{"formula": "the gas-phase dissociation CHFCl⁻ → CHF + Cl⁻", "xc": "ωB97M-V//ωB97X-D3(BJ)", "remark": "not checked against measurements", "0 K dissociation energy [eV]": 1.00}
{"formula": "gas-phase dissociation Ga(NMe2)2⁺ → Ga(NMe2) + NMe2⁺", "xc": "ωB97M-V//ωB97X-D3(BJ)", "remark": "not checked against measurements; a ground state's spin is unsure; the ion is taken intact, though it has a lower isomer", "0 K dissociation energy [eV]": 3.57}
{"formula": "gas-phase dissociation GeMe(NH2)⁻ → GeMe + NH2⁻", "xc": "ωB97M-V//ωB97X-D3(BJ)", "remark": "not checked against measurements; more diffuse functions might bind the anion more; the ion is at best metastable", "0 K dissociation energy [eV]": 3.00}
{"formula": "GeHFCl⁻ + Cl dissociation channel of isolated GeHFCl2⁻", "xc": "ωB97M-V//ωB97X-D3(BJ)", "remark": "not checked against measurements", "0 K dissociation energy [eV]": 2.45}
{"formula": "the gas-phase dissociation Zn(CH2Ph)Cl⁻ → Zn(CH2Ph) + Cl⁻", "xc": "ωB97M-V//ωB97X-D3(BJ)", "remark": "not checked against measurements", "0 K dissociation energy [eV]": 1.52}
{"formula": "gas-phase dissociation Al(nPr)Cl2⁻ → AlCl2⁻ + nPr", "xc": "ωB97M-V//ωB97X-D3(BJ)", "remark": "not checked against measurements", "0 K dissociation energy [eV]": 1.76}
{"formula": "gas-phase dissociation SiMe2Cl2⁺ → SiMeCl2 + CH3⁺", "xc": "ωB97M-V//ωB97X-D3(BJ)", "remark": "not checked against measurements", "0 K dissociation energy [eV]": 3.57}
{"formula": "gas-phase dissociation Si(CH2Ph)Cl3⁻ → Si(CH2Ph)Cl2⁻ + Cl", "xc": "ωB97M-V//ωB97X-D3(BJ)", "remark": "not checked against measurements", "0 K dissociation energy [eV]": 2.74}
{"formula": "gas-phase fragmentation reaction [(CF3)2CO]⁺ → [CF3]⁺ + CF3CO", "case": "parent molecule: hexafluoroacetone", "xc": "ωB97M-V//ωB97X-D3(BJ)", "remark": "not checked against measurements", "0 K dissociation energy [eV]": 1.24}
{"formula": "the gas-phase dissociation Cr(PF3)⁻ → Cr⁻ + PF3", "xc": "ωB97M-V//ωB97X-D3(BJ)", "remark": "not checked against measurements", "0 K dissociation energy [eV]": 0.23}
{"formula": "gas-phase dissociation GeF4(NMe3)⁺ (in loosely held pieces) → GeF4⁺ + NMe3", "xc": "ωB97M-V//ωB97X-D3(BJ)", "remark": "not checked against measurements", "0 K dissociation energy [eV]": 7.14}
{"formula": "SF3⁻ + F dissociation channel of isolated SF4⁻", "xc": "ωB97M-V//ωB97X-D3(BJ)", "remark": "not checked against measurements", "0 K dissociation energy [eV]": 2.61}
{"formula": "gas-phase NH2 elimination from W(NH2)2⁻ yielding W(NH2)⁻", "xc": "ωB97M-V//ωB97X-D3(BJ)", "remark": "not checked against measurements", "0 K dissociation energy [eV]": 4.15}
{"formula": "gas-phase dissociation CHF=CF⁻ → CHF + CF⁻", "case": "parent molecule: 1,2-difluorovinyl radical", "xc": "ωB97M-V//ωB97X-D3(BJ)", "remark": "not checked against measurements", "0 K dissociation energy [eV]": 5.97}
{"formula": "gas-phase fragmentation of precursor ion MgH(NH2)⁺ to product ion MgH⁺ and neutral NH2", "xc": "ωB97M-V//ωB97X-D3(BJ)", "remark": "not checked against measurements", "0 K dissociation energy [eV]": 1.96}
{"formula": "the gas-phase dissociation SnHCl3⁺ → SnHCl2 + Cl⁺", "xc": "ωB97M-V//ωB97X-D3(BJ)", "remark": "not checked against measurements", "0 K dissociation energy [eV]": 5.76}
{"formula": "gas-phase dissociation Si(iPr)Cl3⁻ → Si(iPr)Cl2⁻ + Cl", "xc": "ωB97M-V//ωB97X-D3(BJ)", "remark": "not checked against measurements", "0 K dissociation energy [eV]": 2.79}
{"formula": "the gas-phase dissociation SiMe(NMe2)3⁺ → SiMe(NMe2)2⁺ + NMe2", "xc": "ωB97M-V//ωB97X-D3(BJ)", "remark": "not checked against measurements", "0 K dissociation energy [eV]": 1.99}
{"formula": "gas-phase unimolecular decomposition of the GaF2I cation to GaF2 + I⁺", "xc": "ωB97M-V//ωB97X-D3(BJ)", "remark": "not checked against measurements", "0 K dissociation energy [eV]": 2.85}
{"formula": "the gas-phase dissociation Cr(acac)3⁻ → Cr(acac)2⁻ + acac", "case": "acac: acetylacetonato", "xc": "ωB97M-V//ωB97X-D3(BJ)", "remark": "not checked against measurements; a ground state's spin is unsure; spin-contaminated", "0 K dissociation energy [eV]": 3.57}
{"formula": "the gas-phase dissociation IrMeF3⁻ → IrF3⁻ + CH3", "xc": "ωB97M-V//ωB97X-D3(BJ)", "remark": "not checked against measurements; a ground state's spin is unsure", "0 K dissociation energy [eV]": 2.97}
{"formula": "gas-phase dissociation MnCp(OH)⁺ → MnCp + OH⁺", "xc": "ωB97M-V//ωB97X-D3(BJ)", "remark": "not checked against measurements", "0 K dissociation energy [eV]": 9.47}
{"formula": "gas-phase dissociation Sc(MeCp)2⁺ → Sc(MeCp)⁺ + MeCp", "xc": "ωB97M-V//ωB97X-D3(BJ)", "remark": "not checked against measurements", "0 K dissociation energy [eV]": 4.76}
{"formula": "gas-phase dissociation PGMEA⁻ (in loosely held pieces) → CH3OCH2CH(CH3)OCO + CH3⁻", "case": "parent molecule: 1-methoxy-2-propyl acetate", "xc": "ωB97M-V//ωB97X-D3(BJ)", "remark": "not checked against measurements; the ion is at best metastable", "0 K dissociation energy [eV]": 3.80}